First-principles data

| Crystal | Space group | Case | Functional | Lowest optical phonon at the zone centre (negative if imaginary) [cm⁻¹] |
|---|---|---|---|---|
| ReIr$_{5}$ | Cmmm, no. 65 | - | DFT (r2SCAN) | 104.2 |
| BaAgGa$_{3}$ | I4mm, no. 107 | +2.4% biaxial strain in the (001) plane | hybrid DFT (HSE06) | 62.02 |
| Nb$_{5}$Cr | Cmmm, no. 65 | -1.2% biaxial strain in the (010) plane | SevenNet-l3i5 (machine-learned potential) | 97.66 |
| Ti2AgPdGa2 | P-6m2 | at 12 GPa | DFT (PBEsol) | 81.64 |